Al4 B7 Ga1 P12 (P3m1, #156), widely separated impurity pair
functional: HSE06
remark: doubtful: the reference from which the result counts may be unsound
pair binding energy (negative = bound): -0.671 eV

InSn5O3F3Br3 (P1), close pair
functional: PBEsol
pair binding energy (negative = bound): -0.454 eV

Hf4W2Al5Sn (P2/m), far pair
functional: mBEEF
remark: doubtful: it includes the strain energy of another functional's geometry
pair binding energy (negative = bound): 0.172 eV

Ta9MoNb2C6 (P3m1), far pair
functional: PBEsol
remark: doubtful: the reference from which the result counts may be unsound
pair binding energy (negative = bound): 0.030 eV

Ta5MoMn2Ga4C4 (Cm), far pair
functional: HSE06
remark: doubtful: it includes the strain energy of another functional's geometry
pair binding energy (negative = bound): -0.591 eV

Mo6S7Br (R-3), far pair
functional: HSE06
remark: doubtful: it includes the strain energy of another functional's geometry
pair binding energy (negative = bound): -0.138 eV

Hf7 Ir4 Ti1 (Cm, #8), widely separated impurity pair
functional: PBEsol
remark: doubtful: the cells may differ in a second way, such as a distortion that only some of them made, so their differences needn't come from the stated change
pair binding energy (negative = bound): -0.132 eV

Cd2 Zn25 (Cm, #8), widely separated impurity pair
functional: HSE06
remark: doubtful: it includes the strain energy of another functional's geometry
pair binding energy (negative = bound): 0.082 eV

Al1 C1 Ga6 N6 (C2, #5), two solute atoms near each other
functional: r2SCAN
remark: doubtful
pair binding energy (negative = bound): -0.979 eV

Au2 Cl5 K8 Te1 (Fmm2, #42), two solute atoms near each other
functional: PBEsol
pair binding energy (negative = bound): -2.111 eV

Nb9 Ni2 Pt16 (C2/m, #12), widely separated impurity pair
functional: r2SCAN+SOC
remark: doubtful: it includes the strain energy of another functional's geometry
pair binding energy (negative = bound): 0.002 eV

Au1 B24 Si7 (P1, #1), intermediate defect pair
functional: HSE06
remark: doubtful: it includes the strain energy of another functional's geometry
pair binding energy (negative = bound): -1.236 eV

Ta4Cr7Mo (P2/m), far pair
functional: SevenNet-0 (machine-learned potential)
pair binding energy (negative = bound): 0.027 eV

As2 Ga6 In6 N9 P1 (Pm, #6), two solute atoms near each other
functional: PBEsol
pair binding energy (negative = bound): -0.101 eV

Ir4 Nb1 Sn7 (Immm, #71), two solute atoms near each other
functional: r2SCAN
remark: doubtful
pair binding energy (negative = bound): 0.229 eV

CaSb7Te6 (Pm), close pair
functional: PBEsol
remark: doubtful
pair binding energy (negative = bound): 0.167 eV